{"compound": "orthorhombic lanthanum gallate", "method": "PBE", "high-frequency relative permittivity": 5.06}